Computed values

With r2SCAN, we obtain for B$_{4}$SeS$_{3}$ in P3m1 a net magnetic moment μ of 0.00 μ_B/atom.
With r2SCAN, we obtain for Sr2Y5As5 in I4/mmm a net magnetic moment μ of 0.05 μ_B/atom.
With optB86b-vdW, we obtain for bismuth thiochloride (BiSCl) in P2$_{1}$/m a net magnetic moment μ of 0.00 μ_B/atom.
Calculations on MgLi$_{2}$SiTe$_{4}$ in I$\bar{4}$2m with r²SCAN+rVV10 yield a net magnetic moment μ of 0.00 μ_B/atom.
Calculations on Be$_{2}$RhMn in Fm$\bar{3}$m with r2SCAN yield a net magnetic moment μ of 0.83 μ_B/atom.
With r2SCAN, we obtain for Cu$_{2}$Hf in I4/mmm a net magnetic moment μ of 0.00 μ_B/atom.
With r2SCAN, we obtain for HgHf(BO3)2 in R-3 a net magnetic moment μ of 0.00 μ_B/atom.
Calculations on CuBO2 in R-3m with r²SCAN+rVV10 yield a net magnetic moment μ of 0.00 μ_B/atom.
Calculations on ZrPbBa$_{2}$O$_{6}$ in R$\bar{3}$ with r2SCAN yield a net magnetic moment μ of 0.00 μ_B/atom.
Calculations on Sc7Ru6Cl2 in I4/mmm with r²SCAN+rVV10 yield a net magnetic moment μ of 0.00 μ_B/atom.
Calculations on Cd2SiF6 in R3m with r2SCAN yield a net magnetic moment μ of 0.00 μ_B/atom.
Calculations on cinnabar (HgS) in P3221 with HSE06+D3 yield a net magnetic moment μ of 0.00 μ_B/atom.
Calculations on ScAlSe3 in C2/m with r²SCAN+rVV10 yield a net magnetic moment μ of 0.00 μ_B/atom.
Calculations on Ta$_{3}$Sr$_{2}$KO$_{10}$ in Amm2 with HSE06 yield a net magnetic moment μ of 0.00 μ_B/atom.
With r2SCAN, we obtain for ScCsP$_{2}$O$_{7}$ in R3m a net magnetic moment μ of 0.00 μ_B/atom.
With r2SCAN, we obtain for VCs$_{2}$OF$_{5}$ in I4mm a net magnetic moment μ of 0.00 μ_B/atom.